We ran PBEsol on ScPd4Au [F-43m] and found that its Poisson's ratio (Voigt–Reuss–Hill average) is 0.322, its longitudinal sound velocity v_l (polycrystalline) is 4.772 km s⁻¹, its transverse elastic wave velocity in the polycrystal is 2.443 km s⁻¹ and its θ_D from elastic constants is 322.0 K. We ran PBEsol on SrAgSCl [P4/nmm] (remark: doubtful: two programs disagree under PBEsol) and found that its Poisson's ratio (Voigt–Reuss–Hill average) is 0.329, its longitudinal sound velocity v_l (polycrystalline) is 3.840 km s⁻¹, its transverse elastic wave velocity in the polycrystal is 1.940 km s⁻¹ and its θ_D from elastic constants is 231.2 K. We ran PBEsol on VSnO4 [I4_1md] and found that its Poisson's ratio (Voigt–Reuss–Hill average) is 0.310, its longitudinal sound velocity v_l (polycrystalline) is 7.542 km s⁻¹, its transverse elastic wave velocity in the polycrystal is 3.961 km s⁻¹ and its θ_D from elastic constants is 594.1 K. We ran PBEsol on Ba2Mn4Pb3Ge [Amm2] (remark: not the ground state) and found that its Poisson's ratio (Voigt–Reuss–Hill average) is 0.277, its longitudinal sound velocity v_l (polycrystalline) is 3.131 km s⁻¹, its transverse elastic wave velocity in the polycrystal is 1.740 km s⁻¹ and its θ_D from elastic constants is 197.2 K. When MgLu3O [Pm-3m] is calculated with MACE-MPA-0 (machine-learned potential), the Poisson's ratio (Voigt–Reuss–Hill average) is 0.300, the longitudinal sound velocity v_l (polycrystalline) is 3.867 km s⁻¹, the transverse elastic wave velocity in the polycrystal is 2.068 km s⁻¹ and the θ_D from elastic constants is 247.3 K. When InNbO4 [F-43m] is calculated with PBEsol, the Poisson's ratio (Voigt–Reuss–Hill average) is 0.435, the longitudinal sound velocity v_l (polycrystalline) is 5.880 km s⁻¹, the transverse elastic wave velocity in the polycrystal is 1.988 km s⁻¹ and the θ_D from elastic constants is 218.3 K. We ran HISS on MoWV4 [F-43m] and found that its Poisson's ratio (Voigt–Reuss–Hill average) is 0.350, its longitudinal sound velocity v_l (polycrystalline) is 6.321 km s⁻¹, its transverse elastic wave velocity in the polycrystal is 3.037 km s⁻¹ and its θ_D from elastic constants is 424.4 K. When CaCdBr2 [R-3m] is calculated with PBEsol (remark: doubtful: two programs disagree under PBEsol), the Poisson's ratio (Voigt–Reuss–Hill average) is 0.271, the transverse elastic wave velocity in the polycrystal is 1.057 km s⁻¹ and the θ_D from elastic constants is 106.7 K. We ran PBEsol on LaCu3B [Pm-3m] and found that its Poisson's ratio (Voigt–Reuss–Hill average) is 0.371, its longitudinal sound velocity v_l (polycrystalline) is 4.602 km s⁻¹, its transverse elastic wave velocity in the polycrystal is 2.082 km s⁻¹ and its θ_D from elastic constants is 284.6 K. When Mg2Sc6N [Fm-3m] is calculated with HISS, the Poisson's ratio (Voigt–Reuss–Hill average) is 0.200, the longitudinal sound velocity v_l (polycrystalline) is 6.770 km s⁻¹, the transverse elastic wave velocity in the polycrystal is 4.147 km s⁻¹ and the θ_D from elastic constants is 492.5 K. When CuAlGaO4 [Imma] is calculated with PBEsol, the Poisson's ratio (Voigt–Reuss–Hill average) is 0.360, the longitudinal sound velocity v_l (polycrystalline) is 6.996 km s⁻¹, the transverse elastic wave velocity in the polycrystal is 3.269 km s⁻¹ and the θ_D from elastic constants is 511.1 K. We ran PBEsol on V3W5 [Im-3m] and found that its Poisson's ratio (Voigt–Reuss–Hill average) is 0.329, its longitudinal sound velocity v_l (polycrystalline) is 5.284 km s⁻¹, its transverse elastic wave velocity in the polycrystal is 2.667 km s⁻¹ and its θ_D from elastic constants is 364.0 K.